formula; space group; theory; result
Zr6NiAl2; P-62m, No. 189; PBEsol, harmonic; "minimum PBEsol ω_opt at Γ (< 0 if imaginary) 110 cm^-1; highest zone-centre vibrational frequency in PBEsol neglecting LO–TO splitting 318 cm^-1; lowest phonon frequency at cell-doubling q-points (PBEsol, negative if imaginary) 18 cm^-1; largest imaginary phonon frequency from PBEsol (shown as negative, 0 if none) 0 cm^-1; PBEsol highest phonon frequency ω_max 318 cm^-1; mean vibrational frequency calculated with the PBEsol functional 166 cm^-1"
Li2Be2O3; C2/m, No. 12; r2SCAN, of the electrons alone, at long wavelengths; "refr. index 1.642; birefringence Δn 0.087"
Nb6ReRh; Pm-3, No. 200; linear response in PBEsol; electron-phonon mass enhancement parameter λ 0.65
Zn2GaSbN4; Pna21; DFT-r2SCAN; "crystal density 6.31 g/cm^3; energy above the lowest-energy combination of other phases 29 meV/atom; E_coh per atom 3.60 eV/atom"
OsGaAl; P4/nmm, No. 129; r2SCAN+rVV10; "crystal density 11.48 g/cm^3; energy above the lowest-energy combination of other phases 25 meV/atom; E_coh per atom 5.49 eV/atom"
CaSnN2; I-42d; a calculation of effective masses (r2SCAN on HSE06's structure, without spin-orbit coupling); "hole effective mass in the lightest direction 0.60 m_e; m_h* along the heaviest direction 3.56 m_e; splitting between the top two valence bands at the VBM 0.49 eV; smallest splitting between the lowest and next conduction bands near the conduction band minimum 2.67 eV; minimum VB1–VB2 splitting over states near the VBM 0.39 eV"
Ca6ZrO8; Fm-3m, No. 225; DFT-HSE06; computed band gap 5.76 eV
Cs2AuSn2; Cmcm, No. 63; DFT-r2SCAN; "integrated solar absorptance A_sol of an optically flat surface 56 %; plasmonic quality factor −ε_1/ε_2 at 555 nm 0.00; R at 555 nm 45 %; daylight transmittance at a film thickness of 10 nm 41 %; difference in %R between polarizations (λ = 555 nm) 42 points"